Simulation summary

We ran r2SCAN+rVV10 on the band of the C-H stretch of CH bonded to two C, Ir and Ru (one mode per cell) at the reacting site after the step Ru(EtCp)2 → C14H17Ru* + H* (Ru(EtCp)2 dissociates at a C-H bond of an ethyl's CH3) on pristine Ir(111) slab (1.0 nm² per periodic cell) (remark: not checked against measurements; the product may have lower forms) and found that its surface-normal component of the infrared intensity per cell is 4.2 km/mol.
When the band of the antisymmetric deformation of CH3 bonded to C (mixed with the scissor of CH2 bonded to two C; 2 modes per cell) at the reacting site before the step O-H* + O-Si(nPr)Cl2* → (O)2Si(nPr)Cl* + HCl (earlier: Si(nPr)Cl3 binds at O-H and loses Cl as HCl) on a-SiO2 (4.1 OH/nm²) (1.5 nm² per periodic cell) is calculated with DFT-PBEsol (remark: not checked against measurements; one small patch, and a learned potential made the glass; rough, from few k-points), the IR intensity per cell summed over both in-plane directions is 13 km/mol.
We ran rev-vdW-DF2 on the band of the bend of SiH bonded to Hf and two O (mixed with the antisymmetric Hf-O stretch of O bonded to three Hf and Si; wag of H bonded to Hf and Si; one mode per cell) at the reacting site after the step O-H* + SiH3(NSi2H6) → O-SiH3* + disilazane on hydroxylated (-111) surface of monoclinic HfO2 with 2.3 terminal OH/nm² and 2.3 bridging OH/nm² (1.3 nm² per periodic cell) (remark: not checked against measurements; the product may have lower forms; less sure, as it couples to atoms that were held) and found that its surface-normal component of the infrared intensity per cell is 5.5 km/mol.
When the band of the N-H stretch of weakly hydrogen-bonded NH bonded to two Si (2 modes per cell) at the reacting site before the step N-H* + SiCl4 → N-SiCl3* + HCl on (0001) surface of β-Si3N4 bearing 6.0 NH2 and 6.0 NH per square nanometer (1.5 nm² per periodic cell) is calculated with DFT-PBEsol (remark: not checked against measurements), the surface-normal component of the infrared intensity per cell is 37 km/mol.
We ran r2SCAN+rVV10 on the band of the antisymmetric C-H stretch of CH2 bonded to C and three Ru (one mode per cell) at the reacting site before the step Et* → CH2=CH2* + H* (earlier: Et is adsorbed alone) on pristine Ru(0001) slab (1.0 nm² per periodic cell) (remark: not checked against measurements) and found that its surface-normal component of the infrared intensity per cell is 0.0 km/mol.
We ran rev-vdW-DF2 on the band of the symmetric C-H stretch of CH3 bonded to N (2 modes per cell) at the reacting site after the step SiMe2(NMe2)2 → SiMe2(NMe2)* + NMe2* on bare (0001) surface of α-Al2O3 (1.4 nm² per periodic cell) (remark: not checked against measurements; other bonds also changed, which the equation doesn't show; the product may have lower forms) and found that its surface-normal component of the infrared intensity per cell is 18 km/mol.
When the band of the umbrella of CH3 bonded to three Mo (mixed with the antisymmetric deformation of CH3 bonded to three Mo; one mode per cell) at the reacting site after the step NMe2* → NMe* + CH3* (earlier: NMe2 is adsorbed alone) on pristine Mo(110) slab (1.1 nm² per periodic cell) is calculated with DFT-PBEsol (remark: not checked against measurements; the product may have lower forms), the surface-normal component of the infrared intensity per cell is 4.7 km/mol.
We ran rev-vdW-DF2 on the band of the bend of SiH bonded to three Si (2 modes per cell) at the reacting site after the step Ge2H6(g) → Ge2H5* + H* (at neighbouring atoms of two dimers in one row (bare Si and bare Si)) on clean Si(001)-2×1 (2.4 nm² cell) (remark: not checked against measurements; the product may have lower forms) and found that its surface-normal component of the infrared intensity per cell is 0.2 km/mol.
When the band of the O-H stretch of hydrogen-bonded OH bonded to In and Zn (one mode per cell) at the reacting site before the step O-H* + O-SiH2(NHtBu)* → (O)2SiH2* + tBuNH2 (earlier: SiH2(NHtBu)2 binds at O-H and loses NHtBu as tBuNH2) on a-InGaZnO4 (6.9 OH/nm²) (1.2 nm² per periodic cell) is calculated with rev-vdW-DF2 (remark: not checked against measurements; one small patch, and a learned potential made the glass), the surface-normal component of the infrared intensity per cell is 7.9 km/mol.
We ran DFT-PBEsol on the band of the In-Cl stretch of Cl bonded to In (one mode per cell) at the reacting site after the step MoO2Cl2 → MoO2Cl* + Cl* on InAs(110) (bare) (1.6 nm² per periodic cell) (remark: not checked against measurements; the product may have lower forms; rough, from few k-points) and found that its IR intensity per cell summed over both in-plane directions is 71 km/mol.
We ran DFT-PBEsol on the band of the skeletal bend at Hf bonded to three N and O (mixed with the torsion of CH3 bonded to N; skeletal bend at N bonded to two C and Hf; one mode per cell) at the reacting site after the step O-H* + Hf(NMe2)4 → O-Hf(NMe2)3* + HNMe2 on fully passivated Ge(100)-2×1 with one OH on each dimer atom along one side of the row and one H on each along the other (1.3 nm² per periodic cell) (remark: not checked against measurements; another conformer than in r2SCAN+rVV10; the product may have lower forms) and found that its surface-normal component of the infrared intensity per cell is 10 km/mol.
We ran DFT-PBEsol on the band of the Si-H stretch of SiH bonded to three Si (one mode per cell) at the reacting site before the step H* + H* → H2(g) (at the two atoms of one dimer (Si-H and Si-H)) on otherwise clean Si0.75Ge0.25(001)-2×1 (2.4 nm² per periodic cell) (remark: not checked against measurements) and found that its surface-normal component of the infrared intensity per cell is 16 km/mol.
When the band of the Si-O stretch of OH bonded to Si (the higher in wavenumber of 2 such; one mode per cell) at the reacting site before the step O-H* + MoO2Cl2 → O-MoO2Cl* + HCl on 4H-SiC(0001):OH (1 OH per top Si) (1.0 nm² per periodic cell) is calculated with r2SCAN+rVV10 (remark: not checked against measurements; an idealized termination), the surface-normal component of the infrared intensity per cell is 290 km/mol.
When the band of the C-C stretch of CH bonded to two C and W (mixed with the bend of CH bonded to two C and W; the higher in wavenumber of 2 such; 2 modes per cell) at the reacting site after the step RuCp2 → Ru(C5H5)* + C5H5* on pristine W(110) slab (1.1 nm² per periodic cell) is calculated with r2SCAN+rVV10 (remark: not checked against measurements; the product may have lower forms), the surface-normal component of the infrared intensity per cell is 0.1 km/mol.
We ran DFT-PBEsol on the band of the rock of CH3 bonded to Si (mixed with the antisymmetric Si-C stretch of CH3 bonded to Si; the 3rd highest in wavenumber of 3 such; one mode per cell) at the reacting site after the step N-H* + SiMe3(NMe2) → N-SiMe3* + HNMe2 on (NH2 + H)/AlN(10-10) at full coverage (one NH2 atop each surface Al, one H atop each surface N) (0.9 nm² per periodic cell) (remark: not checked against measurements; the product may have lower forms; rough, from few k-points) and found that its IR intensity per cell summed over both in-plane directions is 2.2 km/mol.